Calculated properties

## AgCu2Mg (Pmmn)
DFT (r2SCAN) results
mean Bader basin volume (Mg): 5.5 Å³
mean Bader basin volume (Cu): 15.9 Å³
mean Bader basin volume (Ag): 20.5 Å³

## Zr4Nb2In3C3 (C2/c)
DFT (r2SCAN) results
mean Bader basin volume (Zr): 14.2 Å³
mean Bader basin volume (Nb): 15.4 Å³
mean Bader basin volume (In): 26.8 Å³
mean Bader basin volume (C): 13.6 Å³

## Ge6InTe8 (R-3)
r2SCAN+rVV10 results
mean Bader basin volume (In): 19.3 Å³
mean Bader basin volume (Ge): 22.5 Å³
mean Bader basin volume (Te): 37.3 Å³

## PdRhTe4 (P2/m)
r2SCAN+rVV10 results
mean Bader basin volume (Pd): 18.3 Å³
mean Bader basin volume (Rh): 17.8 Å³
mean Bader basin volume (Te): 27.5 Å³

## Au2Ni7 (P-31m)
DFT (r2SCAN) results
mean Bader basin volume (Ni): 11.2 Å³
mean Bader basin volume (Au): 16.4 Å³

## B6Hf2Y (P6/mmm)
DFT (r2SCAN) results
mean Bader basin volume (Y): 12.0 Å³
mean Bader basin volume (Hf): 12.2 Å³
mean Bader basin volume (B): 9.8 Å³

## CrFe2CoP2 (Pmc21)
DFT (r2SCAN) results
mean Bader basin volume (Cr): 9.7 Å³
mean Bader basin volume (Fe): 10.1 Å³
mean Bader basin volume (Co): 10.2 Å³
mean Bader basin volume (P): 14.0 Å³

## Al2CaPd4Zn (R-3m)
DFT (r2SCAN) results
mean Bader basin volume (Ca): 13.7 Å³
mean Bader basin volume (Pd): 23.2 Å³
mean Bader basin volume (Zn): 10.7 Å³
mean Bader basin volume (Al): 8.7 Å³

## As2CuMnSr (I-4m2)
DFT (r2SCAN) results
mean Bader basin volume (Sr): 19.6 Å³
mean Bader basin volume (Mn): 13.1 Å³
mean Bader basin volume (Cu): 14.6 Å³
mean Bader basin volume (As): 27.8 Å³

## La6MnTe2 (P-62m)
r2SCAN+rVV10 results
mean Bader basin volume (La): 29.7 Å³
mean Bader basin volume (Mn): 30.4 Å³
mean Bader basin volume (Te): 39.0 Å³

## CuF2 (cupric fluoride) (Cmmm)
r2SCAN+U results
mean Bader basin volume (Cu): 9.1 Å³
mean Bader basin volume (F): 13.1 Å³

## quadruple perovskite Cu3Fe4O12Sr (Im-3)
r2SCAN+U results
mean Bader basin volume (Sr): 13.9 Å³
mean Bader basin volume (Cu): 8.8 Å³
mean Bader basin volume (Fe): 7.3 Å³
mean Bader basin volume (O): 11.0 Å³

## Y5AuZn2 (I4/mcm)
DFT (r2SCAN) results
mean Bader basin volume (Y): 20.0 Å³
mean Bader basin volume (Au): 43.9 Å³
mean Bader basin volume (Zn): 30.4 Å³

## Rb2AcUS4 (P2/m)
r2SCAN+rVV10 results
mean Bader basin volume (Rb): 28.6 Å³
mean Bader basin volume (Ac): 25.0 Å³
mean Bader basin volume (U): 22.5 Å³
mean Bader basin volume (S): 35.1 Å³

## BiCe2N (P4/nmm)
r2SCAN+rVV10 results
mean Bader basin volume (Ce): 21.6 Å³
mean Bader basin volume (Bi): 45.8 Å³
mean Bader basin volume (N): 14.3 Å³

## C2H14CuF8N2O4V2 (P-1)
r2SCAN+U+rVV10 results
mean Bader basin volume (N): 11.8 Å³
mean Bader basin volume (H): 3.1 Å³
mean Bader basin volume (Cu): 9.0 Å³
mean Bader basin volume (V): 7.2 Å³
mean Bader basin volume (C): 8.0 Å³
mean Bader basin volume (O): 16.9 Å³